{"formula": "Hf7NbRh2Zn2", "sg": "I4/mmm", "case": "far pair", "xc": "HISS", "remark": "doubtful: it includes the strain energy of another functional's geometry", "E(pair) − E(isolated defects) [eV]": 0.007}
{"formula": "Zn8BS9", "sg": "Cm", "case": "two dopants in close proximity", "xc": "PBEsol", "remark": "doubtful", "E(pair) − E(isolated defects) [eV]": -0.711}
{"formula": "AuAs2OF11", "sg": "P1", "case": "pair arrangement: intermediate", "xc": "LDA", "remark": "doubtful: it includes the strain energy of another functional's geometry", "E(pair) − E(isolated defects) [eV]": 0.066}
{"formula": "Hg7BiO8", "sg": "Cm", "case": "two dopants in close proximity", "xc": "r2SCAN", "remark": "doubtful: it includes the strain energy of another functional's geometry", "E(pair) − E(isolated defects) [eV]": -0.613}
{"formula": "CuMo7N8", "sg": "P3m1", "case": "close pair", "xc": "SevenNet-l3i5 (machine-learned potential)", "E(pair) − E(isolated defects) [eV]": 0.454}
{"formula": "W2Mo2Si6GeC9", "sg": "Pm", "case": "two dopants in close proximity", "xc": "PET-OMAD-S (machine-learned potential)", "remark": "doubtful: the cell's symmetry or starting geometry may have kept it from a lower structure", "E(pair) − E(isolated defects) [eV]": -0.782}
{"formula": "Ca6GaAu7", "sg": "R3", "case": "close pair", "xc": "PBEsol", "remark": "doubtful: the cells may differ in a second way, such as a distortion that only some of them made, so their differences needn't come from the stated change", "E(pair) − E(isolated defects) [eV]": -0.366}
{"formula": "Ba2Ga4PSe7", "sg": "P1", "case": "pair arrangement: intermediate", "xc": "r2SCAN+D3(BJ)-ATM", "remark": "doubtful: it includes the strain energy of another functional's geometry", "E(pair) − E(isolated defects) [eV]": -0.957}
{"formula": "B24AuSi7", "sg": "P1", "case": "pair arrangement: intermediate", "xc": "CHGNet 0.3.0 (machine-learned potential)", "remark": "doubtful: the cell isn't fully relaxed", "E(pair) − E(isolated defects) [eV]": -0.189}
{"formula": "Y6Sc6ON11", "sg": "P-1", "case": "two dopants in close proximity", "xc": "HSE06", "remark": "doubtful: it includes the strain energy of another functional's geometry", "E(pair) − E(isolated defects) [eV]": 0.309}
{"formula": "K2Cu4Nb2TeSe7", "sg": "P1", "case": "pair arrangement: intermediate", "xc": "r2SCAN+D3(BJ)+SOC", "remark": "doubtful: it includes the strain energy of another functional's geometry", "E(pair) − E(isolated defects) [eV]": -0.038}
{"formula": "Nb4TaIr11", "sg": "P4/mmm", "case": "middle pair", "xc": "HSE06", "remark": "doubtful: it includes the strain energy of another functional's geometry", "E(pair) − E(isolated defects) [eV]": -0.366}
{"formula": "Co9PdB4P2", "sg": "C2/m", "case": "far pair", "xc": "MACE-MPA-0 (machine-learned potential)", "E(pair) − E(isolated defects) [eV]": -0.157}
{"formula": "Nb11ReAl4", "sg": "Immm", "case": "two dopants in close proximity", "xc": "SOGGA11", "remark": "doubtful: it includes the strain energy of another functional's geometry", "E(pair) − E(isolated defects) [eV]": -0.001}
{"formula": "CoRh7Al8", "sg": "Cmmm", "case": "pair arrangement: intermediate", "xc": "HISS", "remark": "doubtful: it includes the strain energy of another functional's geometry", "E(pair) − E(isolated defects) [eV]": -0.021}
{"formula": "Cu5Si10Ge2P13", "sg": "Cm", "case": "close pair", "xc": "LDA", "remark": "doubtful: it includes the strain energy of another functional's geometry", "E(pair) − E(isolated defects) [eV]": -0.621}
{"formula": "Ag8PdZnAl2", "sg": "P4mm", "case": "middle pair", "xc": "r2SCAN", "remark": "doubtful", "E(pair) − E(isolated defects) [eV]": -0.170}